the reaction SiICH3* → SiCH3* + I* on Mo(110) by harmonic transition-state theory on RPBE//rev-vdW-DF2 (remark: no saddle, as the path falls straight to the products; a reactant or product has no intact minimum) → log10 of the reverse rate coefficient in s⁻¹ per surface site at 300 °C, for unit coverages of the reacting species -0.9
splitting of adsorbed SiBr$_{3}$N(CH$_{3}$)$_{2}$ into adsorbed SiBr$_{2}$N(CH$_{3}$)$_{2}$ and one bromine adatom on the silicon-terminated (10$\bar{1}$1) plane of hexagonal MoSi$_{2}$ by harmonic transition-state theory on r2SCAN+rVV10//rev-vdW-DF2 (remark: the same calculation in rev-vdW-DF2 missed its lab check on barriers; the surface itself rearranges; the saddle is mainly another motion than the bond's breaking) → log10 of the reverse rate coefficient in s⁻¹ per surface site at 300 °C, for unit coverages of the reacting species -6.0
NH$_{2}$* decomposition into NH* and H* on ruthenium (0001) precovered with 9.8 NH nm⁻², simulation cell of 1.02 nm² in the surface plane by harmonic transition-state theory on optB88-vdW//rev-vdW-DF2 (remark: the same calculation in rev-vdW-DF2 missed its lab check on clean surfaces' barriers; the barrier may be too high, as the path starts above the reactants' lowest state) → log10 of the reverse rate coefficient in s⁻¹ per surface site at 300 °C, for unit coverages of the reacting species 4.2
surface step cyclo[CH(SiI$_{2}$)CHCHCHCH]* → (Cp)* + SiI$_{2}$* on the Si-terminated C54-TiSi$_{2}$(111) surface by harmonic transition-state theory on r2SCAN+rVV10//rev-vdW-DF2 (remark: the same calculation in rev-vdW-DF2 missed its lab check on barriers; the surface itself rearranges) → log10 of the reverse rate coefficient in s⁻¹ per surface site at 300 °C, for unit coverages of the reacting species 7.9
reaction Ti(CH3CH(CH3)OH)(CH3CH(CH3)O)(NH)* → Ti(CH3CH(CH3)O)(NH)* + CH3CH(CH3)OH* on N/Ti-terminated TiN(100) by harmonic transition-state theory on optB88-vdW//rev-vdW-DF2 (remark: the same calculation in rev-vdW-DF2 missed its lab check on barriers; a lower minimum than the products' lies just after the saddle) → log10 of the reverse rate coefficient in s⁻¹ per surface site at 300 °C, for unit coverages of the reacting species 11.8
the reaction AlHCl2* → AlCl2* + H* on Rh(111) by harmonic transition-state theory on RPBE//rev-vdW-DF2 → log10 of the reverse rate coefficient in s⁻¹ per surface site at 300 °C, for unit coverages of the reacting species 12.9, log10 of the reaction probability per incident gas molecule at 300 °C 0.0
SiH$_{3}$CH$_{2}$CHCH$_{2}$* → CH$_{2}$CHCH$_{2}$* + SiH$_{3}$* step on the Si-terminated IrSi(011) surface, indexed with b < a < c by harmonic transition-state theory on r2SCAN+rVV10//rev-vdW-DF2 (remark: the same calculation in rev-vdW-DF2 missed its lab check on barriers; it probably has a faster way to split) → log10 of the reverse rate coefficient in s⁻¹ per surface site at 300 °C, for unit coverages of the reacting species -12.1, log10 of the reaction probability per incident gas molecule at 300 °C -3.7